When CuGaAl4Se8 (space group No. 111) is calculated with r2SCAN, the mean Bader charge (Cu) is 0.42 e, the mean Bader charge (Ga) is 1.08 e, the mean Bader charge (Al) is 2.21 e and the mean Bader charge (Se) is -1.29 e.
When Cs2WF6 (space group No. 164) is calculated with r²SCAN+U, the mean Bader charge (Cs) is 0.94 e, the mean Bader charge (W) is 2.72 e and the mean Bader charge (F) is -0.77 e.
We ran r2SCAN on NaTlGeO4 (space group No. 62) and found that its mean Bader charge (Na) is 0.88 e, its mean Bader charge (Tl) is 1.70 e, its mean Bader charge (Ge) is 2.40 e and its mean Bader charge (O) is -1.24 e.
When CsBiVI6 (space group No. 149) is calculated with r²SCAN+U+rVV10, the mean Bader charge (Cs) is 0.84 e, the mean Bader charge (Bi) is 1.21 e, the mean Bader charge (V) is 1.24 e and the mean Bader charge (I) is -0.55 e.
We ran r2SCAN on Mn3Rh4Cu (space group No. 47) and found that its mean Bader charge (Mn) is 0.83 e, its mean Bader charge (Rh) is -0.66 e and its mean Bader charge (Cu) is 0.15 e.
We ran r²SCAN+rVV10 on Cs2AgHgCl5 (space group No. 36) and found that its mean Bader charge (Cs) is 0.86 e, its mean Bader charge (Ag) is 0.56 e, its mean Bader charge (Hg) is 0.94 e and its mean Bader charge (Cl) is -0.64 e.
We ran r²SCAN+U on FeHfTaO6 (space group P42nm) and found that its mean Bader charge (Fe) is 1.99 e, its mean Bader charge (Hf) is 2.75 e, its mean Bader charge (Ta) is 3.06 e and its mean Bader charge (O) is -1.30 e.
We ran r2SCAN on Nb2Mo8Ga (space group C2/m) and found that its mean Bader charge (Nb) is 0.57 e, its mean Bader charge (Mo) is -0.11 e and its mean Bader charge (Ga) is -0.26 e.
When Sc3AuGa5 (space group No. 189) is calculated with r2SCAN, the mean Bader charge (Sc) is 1.49 e, the mean Bader charge (Au) is -1.51 e and the mean Bader charge (Ga) is -0.59 e.
When PbZnMnF6 (space group No. 163) is calculated with r²SCAN+U, the mean Bader charge (Pb) is 1.65 e, the mean Bader charge (Zn) is 1.51 e, the mean Bader charge (Mn) is 1.65 e and the mean Bader charge (F) is -0.80 e.
When RbLaZnTe3 (space group No. 63) is calculated with r²SCAN+rVV10, the mean Bader charge (Rb) is 0.80 e, the mean Bader charge (La) is 1.75 e, the mean Bader charge (Zn) is 0.51 e and the mean Bader charge (Te) is -1.02 e.
We ran r2SCAN on Y2Hf2O5Se2 (space group No. 139) and found that its mean Bader charge (Y) is 2.10 e, its mean Bader charge (Hf) is 2.67 e, its mean Bader charge (O) is -1.39 e and its mean Bader charge (Se) is -1.29 e.
We ran r²SCAN+U on Ba2Ni3Fe8Sb2O22 (space group C2/m) and found that its mean Bader charge (Ba) is 1.63 e, its mean Bader charge (Ni) is 1.31 e, its mean Bader charge (Fe) is 1.90 e, its mean Bader charge (Sb) is 3.02 e and its mean Bader charge (O) is -1.29 e.
We ran r2SCAN on CuGa2Al (space group No. 11) and found that its mean Bader charge (Cu) is -1.06 e, its mean Bader charge (Ga) is -0.07 e and its mean Bader charge (Al) is 1.21 e.
When PtCuZnAl (space group No. 216) is calculated with r2SCAN, the mean Bader charge (Pt) is -2.17 e, the mean Bader charge (Cu) is -0.23 e, the mean Bader charge (Zn) is 0.46 e and the mean Bader charge (Al) is 1.94 e.
We ran r2SCAN on CaLaAu4 (space group No. 119) and found that its mean Bader charge (Ca) is 1.48 e, its mean Bader charge (La) is 1.70 e and its mean Bader charge (Au) is -0.80 e.
We ran r2SCAN on YFePd6 (space group P4/mmm) and found that its mean Bader charge (Y) is 1.73 e, its mean Bader charge (Fe) is 0.85 e and its mean Bader charge (Pd) is -0.43 e.
We ran r2SCAN on MgZrRh2 (space group No. 123) and found that its mean Bader charge (Mg) is 1.59 e, its mean Bader charge (Zr) is 1.61 e and its mean Bader charge (Rh) is -1.60 e.
We ran r2SCAN on Li6WAs4 (space group No. 186) and found that its mean Bader charge (Li) is 0.88 e, its mean Bader charge (W) is 0.76 e and its mean Bader charge (As) is -1.50 e.
When SrMgIn2I6 (space group No. 146) is calculated with r²SCAN+rVV10, the mean Bader charge (Sr) is 1.54 e, the mean Bader charge (Mg) is 1.69 e, the mean Bader charge (In) is 0.66 e and the mean Bader charge (I) is -0.76 e.
When BaPd5Au7 (space group No. 44) is calculated with r2SCAN, the mean Bader charge (Ba) is 1.38 e, the mean Bader charge (Pd) is -0.05 e and the mean Bader charge (Au) is -0.16 e.
We ran r2SCAN on Sr2PtZn2 (space group No. 12) and found that its mean Bader charge (Sr) is 1.30 e, its mean Bader charge (Pt) is -1.62 e and its mean Bader charge (Zn) is -0.49 e.
We ran r2SCAN on Au2AgAl (space group No. 44) and found that its mean Bader charge (Au) is -0.82 e, its mean Bader charge (Ag) is -0.04 e and its mean Bader charge (Al) is 1.69 e.
When Zr2Ni2Pd2InAl (space group No. 115) is calculated with r2SCAN, the mean Bader charge (Zr) is 1.63 e, the mean Bader charge (Ni) is -0.88 e, the mean Bader charge (Pd) is -1.41 e, the mean Bader charge (In) is 0.08 e and the mean Bader charge (Al) is 1.25 e.
We ran r²SCAN+rVV10 on Cs2Mo3As3 (space group No. 187) and found that its mean Bader charge (Cs) is 0.72 e, its mean Bader charge (Mo) is 0.53 e and its mean Bader charge (As) is -1.01 e.
We ran r2SCAN on CoRhGaAl (space group No. 216) and found that its mean Bader charge (Co) is -0.60 e, its mean Bader charge (Rh) is -1.83 e, its mean Bader charge (Ga) is 0.42 e and its mean Bader charge (Al) is 2.00 e.
We ran r²SCAN+rVV10 on C12H8Br2N2O2Os (space group No. 7) and found that its mean Bader charge (N) is -1.32 e, its mean Bader charge (H) is 0.11 e, its mean Bader charge (Os) is 1.26 e, its mean Bader charge (C) is 0.33 e, its mean Bader charge (O) is -1.21 e and its mean Bader charge (Br) is -0.49 e.
When Mg2Pd4In3 (space group No. 164) is calculated with r2SCAN, the mean Bader charge (Mg) is 1.60 e, the mean Bader charge (Pd) is -1.00 e and the mean Bader charge (In) is 0.26 e.
We ran r2SCAN on Ba4Pd3ThO12 (space group R-3m) and found that its mean Bader charge (Ba) is 1.62 e, its mean Bader charge (Pd) is 1.43 e, its mean Bader charge (Th) is 2.67 e and its mean Bader charge (O) is -1.12 e.
When FrRbAt2O6 (space group No. 6) is calculated with r2SCAN, the mean Bader charge (Fr) is 0.87 e, the mean Bader charge (Rb) is 0.88 e, the mean Bader charge (At) is 2.67 e and the mean Bader charge (O) is -1.18 e.
When Rb3La3HfTe8 (space group R-3m) is calculated with r²SCAN+rVV10, the mean Bader charge (Rb) is 0.79 e, the mean Bader charge (La) is 1.75 e, the mean Bader charge (Hf) is 1.92 e and the mean Bader charge (Te) is -1.19 e.
When ScCuAl (space group No. 74) is calculated with r2SCAN, the mean Bader charge (Sc) is 1.45 e, the mean Bader charge (Cu) is -1.51 e and the mean Bader charge (Al) is 0.07 e.